With r²SCAN shifted to the HSE06 gap, we obtain for Li3AlBi2 (Ibam) a RI at 589 nm (along a) of 3.95, a refractive index at 589 nm for light polarized along b of 4.50 and a real part of the refractive index for E ∥ c at 589 nm of 4.66. Calculations on Cu2ZnSnTe2Se2 (Fmm2) with r²SCAN+rVV10 yield a bulk/shear modulus ratio of 2.42, a longitudinal sound velocity v_L of 3.96 km s⁻¹, a transverse speed of sound of 2.05 km s⁻¹, an average acoustic velocity of 2.29 km s⁻¹, a Debye characteristic temperature of 232 K and a lower limit of lattice thermal conductivity of 0.52 W/(m·K). Calculations on Rb2Hg3Sn2S8 (P21/c) with r²SCAN+rVV10 shifted to the HSE06 gap yield a refractive index at 589 nm at 9° to the c axis of 2.33, a refractive index at 589 nm for light polarized along b of 2.35 and a refractive index (589 nm, nearly ⊥ bc plane) of 2.44. Calculations on Ca3La2Y2 (Cmmm) with DFT (r2SCAN) yield a formation energy from the elements of 0.06 eV/atom.